Task: estimate the r²SCAN result for an O atom (bonded to 2 Ga; to 3 Ga without the defect; 2.49 Å from the defect) at an O vacancy (charge +2; the missing O was bonded to 2 Ga; nearest metals Ga at 2.5 Å, Ga at 2.9 Å, Ga at 3.2 Å, Ga at 3.4 Å and Ga at 3.6 Å) in Ga2O3 with an amorphous structure (remark: not checked against measurements; a learned potential made the glass; includes a lasting rearrangement of the glass; without the cell's charged background, about 0.2 eV higher per unit of positive charge; with the core hole its sign may differ).
Answer: initial-state O 1s binding-energy shift (relative to its element's mean in the defect-free film) -1.05 eV and initial-state O 1s binding-energy shift (relative to the same atom without the defect) -0.72 eV

Task: estimate the r²SCAN result for an O atom (bonded to 4 Zn; 3.35 Å from the defect) at an O vacancy (charge +2; the missing O was bonded to 1 In and 3 Zn; nearest metals Zn at 2.4 Å, Zn at 2.5 Å, Zn at 2.7 Å, Zn at 3.1 Å and In at 3.1 Å) in a-In-Zn-O (cation ratio In:Zn = 1:5) (remark: not checked against measurements; a learned potential made the glass; includes a lasting rearrangement of the glass; without the cell's charged background, about 0.2 eV higher per unit of positive charge; with the core hole its sign may differ).
Answer: initial-state O 1s binding-energy shift (relative to its element's mean in the defect-free film) 0.12 eV and initial-state O 1s binding-energy shift (relative to the same atom without the defect) 0.29 eV

Q: What does r²SCAN give for an O atom (bonded to 3 Ga; to 2 Ga and 1 Zn without the defect; 2.90 Å from the defect) at an O vacancy holding one H (charge +1; as H on metal; the missing O was bonded to 3 Ga; nearest metals Ga at 1.6 Å, Ga at 2.2 Å, Ga at 2.7 Å, Zn at 3.2 Å and Ga at 3.5 Å) in a-Ga-Zn-O (cation ratio Ga:Zn = 2:1) (remark: not checked against measurements; a learned potential made the glass; without the cell's charged background, about 0.2 eV higher per unit of positive charge; with the core hole its sign may differ)?
A: The initial-state O 1s binding-energy shift (relative to its element's mean in the defect-free film) is 0.19 eV and the initial-state O 1s binding-energy shift (relative to the same atom without the defect) is -0.11 eV.

Task: estimate the r²SCAN result for an O atom (bonded to 1 In and 3 Ga; 3.15 Å from the defect) at interstitial H (charge +1; as a hydroxyl; nearest metals Ga at 2.3 Å, In at 2.6 Å, Ga at 2.8 Å, Ga at 2.8 Å and Ga at 2.9 Å) in a-In–Ga–Zn–O with cation ratio In:Ga:Zn = 1:2:1 (remark: not checked against measurements; a learned potential made the glass; without the cell's charged background, about 0.2 eV higher per unit of positive charge; with the core hole its sign may differ).
Answer: initial-state O 1s binding-energy shift (relative to its element's mean in the defect-free film) 0.18 eV and initial-state O 1s binding-energy shift (relative to the same atom without the defect) 0.04 eV